β-brass (CuZn) [Pm3̄m, #221], (110) surface plane, t_film = 10.3 Å / GGA-PBEsol / specific surface energy 1.40 J/m²
FeB-type TiSi (100) surface, t_film = 9.8 Å / vdW-DF-cx (remark: doubtful: it includes the strain energy of another functional's geometry) / specific surface energy 2.76 J/m²
ordered W₀.₆Mo₀.₄ (010) surface [Fmmm, #69], t_film = 8.9 Å / GGA-PBEsol / specific surface energy 3.41 J/m²
Nb [Im-3m], (111) surface, 4.8 Å film / PET-OMAD-S (machine-learned potential) / specific surface energy 2.56 J/m² [experimental value: Nb (Im-3m): mean surface energy = 2.1 J/m² (high temperature, printed temperature unit doubtful)]
orthorhombic CsPbBr3 [Pnma], (010) surface, 7.0 Å film / PET-MAD-S 1.6 (machine-learned potential) / specific surface energy 0.20 J/m²
Mg3 S1 Se5 Zn3 (010) surface [Cm, #8], t_film = 6.2 Å / GGA-PBE / specific surface energy 0.39 J/m²
B1 Nb1 O4 (110) surface [I4₁/amd, #141], t_film = 8.9 Å / GGA-PBEsol (remark: doubtful: it includes the strain energy of another functional's geometry) / specific surface energy 1.46 J/m²
Se (110) surface [Pbam, #55], t_film = 7.2 Å / SevenNet-l3i5 (machine-learned potential) / specific surface energy 0.02 J/m² [experimental value: Se (P3121): mean surface energy = 0.291 J/m² (sessile drop)]